With DFT (LDA), we obtain for tetragonal (P42/nmc) ZrO$_{2}$:B with B at a cation-site fraction of 6.25% and compensating V_O at an O-site fraction of 1.56% (fully relaxed Zr$_{30}$B$_{2}$O$_{63}$ supercell, one special quasi-random structure) (remark: not checked against measurements; the tetragonal cell is distorted, and is tetragonal only on average) a shortest cell edge in the pseudocubic setting of 5.035 Å, an intermediate pseudocubic lattice constant of 5.041 Å and a longest pseudocubic lattice constant of 5.110 Å.

With PBEsol on r2SCAN+rVV10 geometries, we obtain for an O vacancy at the 180° domain wall on (100) in polar orthorhombic (Pca2₁) HfO$_{2}$ (with the tetragonal pattern reversed and the polar layers in register, charge +2, defect at (0.25, 0.25, 0.25) of the non-polar parent's cell, 4-fold O site, one defect per 51 Å² of wall) (remark: not checked against measurements; uncorrected for its images' field, which can attract the wall) an absolute value of the defect energy difference between the two domains of 0.005 eV.

With r2SCAN + SOC, we obtain for CsCl-type LiAg (Pm$\bar{3}$m, No. 221) (structure optimized with r2SCAN) an areal ballistic conductance for transport normal to the (001) plane of 0.758 ×10¹⁵ S/m², an areal ballistic conductance for transport normal to the (110) plane of 0.733 ×10¹⁵ S/m² and an areal ballistic conductance for transport normal to the (111) plane of 0.793 ×10¹⁵ S/m².

With DFT (r2SCAN), we obtain for a Zn atom (bonded to 4 O; 2.94 Å from the defect) at interstitial H (charge -1; as H on metal; nearest metals Zn at 1.7 Å, Ga at 1.7 Å, Zn at 2.8 Å, Zn at 2.9 Å and Ga at 3.1 Å) in amorphous In-Ga-Zn oxide (In:Ga:Zn = 5:1:3) (remark: not checked against measurements; a learned potential made the glass; usually not the lowest form at this charge; includes a lasting rearrangement of the glass; without the cell's charged background, about 0.2 eV higher per unit of positive charge; with the core hole its sign may differ) an initial-state ΔBE(Zn 1s) vs. the Zn mean in the defect-free film of -0.32 eV and a Zn 1s binding energy shift without final-state effects, relative to the same atom in the absence of the defect of 0.08 eV.

With optB88-vdW//rev-vdW-DF2, we obtain for the step in which adsorbed NH$_{3}$ and adsorbed O react to give adsorbed NH$_{2}$ and adsorbed OH on Ru(10$\bar{1}$5) (remark: the same calculation in rev-vdW-DF2 missed its lab check) an E$_{act}$ vs. separately adsorbed reactants of 0.99 eV.

Calculations on the aqueous half-reaction [Ru(OH)4(H2O)2] + H⁺ + e⁻ ⇌ [Ru(OH)3(H2O)3] with PBE0-D3(BJ)/SMD//B3LYP-D4 with no outer waters (remark: the same calculation in ωB97M-V/SMD missed its lab check; the method's mean absolute error on like measurements is 0.38 V) yield a standard reduction potential vs. SHE of 0.47 V.

With DD-RSH-CAM, we obtain for As on Be's site in wurtzite BeO (P63mc) (remark: an unsure finite-size correction; the host's gap may be too wide) a (3-/5-) transition level above the valence band of 10.07 eV and a (3-/5-) transition level below the conduction band of 1.60 eV.

Calculations on polar o-HfO$_{2}$ with 6.25% of the cations replaced by Si ((111)-oriented film at -1% biaxial strain, single Hf$_{30}$Si$_{2}$O$_{64}$ special quasirandom structure) with r2SCAN+rVV10 yield a mean Bader charge on Si atoms of 3.31 e, a mean Bader charge on Hf atoms of 2.73 e and a mean Bader charge on O atoms of -1.38 e.

Calculations on CNH* on Si-terminated t-MoSi$_{2}$(112) with rev-vdW-DF2 yield a sum of net atomic Bader charges over the adsorbate of -2.08 e, a work function change upon adsorption at one adsorbate per 1.24 nm² of -0.23 eV and a highest unscaled harmonic adsorbate frequency ω$_{max}$ of 3344 cm^-1.

Calculations on Pca2₁ Hf$_{0.5}$Zr$_{0.5}$O$_{2}$ with 12.5% La on cation sites, compensated by vacancies on 3.12% of O sites ((111)-oriented film at +2% biaxial strain, single Hf$_{14}$Zr$_{14}$La$_{4}$O$_{62}$ special quasirandom structure) with DFT (LDA) (remark: not checked against measurements; the polar phase is strongly distorted) yield an average high-frequency dielectric constant ε$_{∞}$ of 5.22.

Calculations on atomic F adsorbed on α-quartz SiO2(0001) with 9.7 geminal silanols per nm² (coverage 0.70 per nm²) with HSE06-D3//r2SCAN+rVV10 (remark: the same calculation in r2SCAN+rVV10 missed its lab check; a bond of the surface opens) yield an electronic adsorption energy ΔE$_{ads}$, exothermic negative of -0.71 eV and an adsorption energy with respect to 1/2 F$_{2}$(g) of 0.07 eV.

With r2SCAN + T-matrix and Boltzmann transport, we obtain for the Rh$_{Si}$ defect in 3C-silicon carbide (q = +1, defect density 1×10²⁰ cm⁻³, without phonon-carrier scattering) (remark: this method missed its lab check on dopants that give free carriers; the defect's scattering is probably a little low) an average rate of phonon scattering by defects at 2 THz of 0.74 ns⁻¹, an average rate of phonon scattering by defects at 3 THz of 7.7 ns⁻¹, an average rate of phonon scattering by defects at 4 THz of 150 ns⁻¹, an average rate of phonon scattering by defects at 6 THz of 110 ns⁻¹, an average rate of phonon scattering by defects at 8 THz of 69 ns⁻¹ and an average rate of phonon scattering by defects at 12 THz of 76 ns⁻¹.

With HSE06 + transition-state theory with r2SCAN prefactors, we obtain for hydrogen interstitial (H_i) in amorphous Ga-Zn oxide with Ga:Zn = 5:1 (site mean) (remark: a learned potential made the glass; not checked against measurements) a log10 proton-transfer rate constant (s⁻¹) at 100 °C, O–H···O → O···H–O, lowest-barrier hop, q = +1 of 4.7, a log10 proton-transfer rate constant (s⁻¹) at 250 °C, O–H···O → O···H–O, lowest-barrier hop, q = +1 of 7.0 and a log10 proton-transfer rate constant (s⁻¹) at 400 °C, O–H···O → O···H–O, lowest-barrier hop, q = +1 of 8.4.

With r2SCAN+rVV10, we obtain for the reaction O(surface) + 2 HBr(g) → 2 Br(surface) + H2O(g) on anatase TiO$_{2}$(101), initially without adsorbates, modified by swapping 0.9 O per square nanometre for 2 Br apiece (in-plane supercell area: 1.16 nm2) (remark: not checked against measurements) a ΔE$_{r}$ averaged over coverage from 0 to this value of -1.09 eV.

With optB88-vdW//rev-vdW-DF2, we obtain for the reaction Si2H6* → 2 SiH3* on Si-terminated IrSi(011) (axes b < a < c) (remark: the same calculation in rev-vdW-DF2 missed its lab check; it probably has a faster way to split; only an estimate, as no saddle converged; further bonds break past the saddle) an E$_{a}$ from the adsorbed reactant of 0.76 eV and an apparent activation energy relative to the gas-phase reactant of 0.29 eV.

With a mean-field microkinetic model on r2SCAN+rVV10//rev-vdW-DF2 (worse than guessing on published processes), we obtain for thermal ALD of CuAl2 on Al-terminated θ-CuAl2(001) from Cu(hfac)2, then Al(CH3)3, then H2 (doses: 10 Pa for 2 s then 100 Pa for 10 s then 100 Pa for 10 s, with 5 s purges, hfac: hexafluoroacetylacetonate) (remark: this model missed its lab check; the precursor already loosens a ligand as it lands; the model has no sink for the precursor's carbon, so any that stays limits growth; saturation is unsure, as dense layers rebuild the surface; no growth of CuAl2, with solid C favoured; that may be false, as this functional puts deposition too far uphill; the co-reactant alone keeps depositing its own metal; the cycles swing, perhaps falsely, and their mean is taken) a net Al loading per cycle at T = 300 °C of 0.70 atoms/nm² and a net Cu loading per cycle at T = 300 °C of 0.040 atoms/nm².

With hybrid DFT (HSE06), we obtain for a C atom (bonded to 2 O at 1.30 to 1.41 Å and 1 Si at 1.82 Å; bonded to the added O; 0.3 Å into the 4H-SiC from the interface at the C face (000-1) of 4H-SiC) at interstitial O (charge +1; spin moment 1 μB; 0.8 Å into the 4H-SiC from the interface at the C face (000-1) of 4H-SiC) in a stack of nitrided SiO$_{2}$/4H-SiC (polar faces) (remark: one small model of the interface; a lower structure may be missing) a ground-state intrinsic atomic orbital charge q$_{IAO}$ of C of 0.02 e.

With r2SCAN with semicore states, we obtain for an In atom (bonded to 6 O at 2.10 to 2.60 Å) in amorphous phase of In-Ga-Zn-O with 2:1:2 cation stoichiometry (melt-quench model no. 2, without defects) (remark: such values missed their lab check, which had only other elements; a learned potential made the glass; the sign means little, as η is near 1) an indium-115 quadrupolar coupling C_Q of 210 MHz.

Calculations on the reaction HfCl4 → HfCl3* + Cl* (dissociative adsorption) on W(110) surface, no adsorbates or surface termination groups (1.13 nm² simulation cell) with r2SCAN+rVV10 yield a zero-point energy correction to the activation energy from the adsorbed state of -0.01 eV, a zero-point vibrational contribution to the energy of the activated complex, relative to the separated reactants of 0.01 eV, a zero-point vibrational energy (ZPVE) correction to the adsorption energy of the reactant before it reacts of 0.02 eV and a ΔZPE of reaction (separated reactants → product) of 0.02 eV.

With optB88-vdW//rev-vdW-DF2, we obtain for HCOOH/Ni(111) (remark: the same calculation in rev-vdW-DF2 missed its lab check) an adsorbate binding energy (negative = attractive) of -0.71 eV and a ΔE$_{f}$ (vs. H$_{2}$O(g), CH$_{4}$(g), H$_{2}$(g)) of 1.19 eV.

With DFT (LDA), we obtain for wurtzite-phase Zn$_{0.67}$Mg$_{0.33}$O in which sulfur occupies 4.17% of the anion positions (zero external stress, random alloy modelled by one Zn$_{32}$Mg$_{16}$O$_{46}$S$_{2}$ SQS, no domain walls) (remark: not checked against measurements) an elastic constant C$_{11}$ of 207 GPa, an elastic constant C$_{12}$ of 123 GPa, an elastic constant C$_{13}$ of 110 GPa, an elastic constant C$_{33}$ of 199 GPa and an elastic constant C$_{44}$ of 42 GPa.

Calculations on a surface Ir atom (bonded to O and 9 Ir, and to O of the adsorbate; 1.1 Å below the adsorbate-free surface's top heavy atom; one of 2 alike) beside intact adsorbed O2 on (2×2)-O_fcc/Ir(111) at θ_O = 0.25 (at a coverage of 0.98/nm²) with r2SCAN ΔSCF on r2SCAN+rVV10 geometries yield an Ir 4f7/2 core-level binding energy (CLBE, Fermi-level reference, aligned to one measured peak) of 61.01 eV, an Ir 4f7/2 chemical shift referenced to the substrate's own Ir 4f7/2 line of 0.20 eV, an initial-state contribution to the substrate-referenced iridium 4f7/2 binding-energy shift of 0.11 eV and a screening component of the substrate-referenced iridium 4f7/2 binding-energy shift of 0.09 eV.

With rev-vdW-DF2, we obtain for CH3NH2 adsorbed on Mo(110) (remark: this method missed its lab check) an adsorbate binding energy (negative = attractive) of -1.28 eV and a ΔE$_{f}$ (vs. CH$_{4}$(g), NH$_{3}$(g), H$_{2}$(g)) of -0.25 eV.

With r2SCAN+rVV10, we obtain for Ag adatom on a free-standing 1T-SnS$_{2}$ monolayer with a nearest-neighbour S divacancy across the layer, one vacancy in the top and one in the bottom face (remark: this method missed its lab check) an E$_{bind}$ at the most favourable binding site, free-atom reference, positive when bound of 2.24 eV, a saddle-point energy for permeation relative to the free atom of -1.50 eV, an energy at the most stable site relative to bulk Ag of 0.92 eV, an E$_{f}$ of the penetration transition state (μ_Ag = bulk Ag) of 1.67 eV, an energy relative to an adatom on the pristine sheet at its deepest site of -0.54 eV and an energy at the through-sheet saddle point with respect to an adatom on the defect-free sheet of 0.21 eV.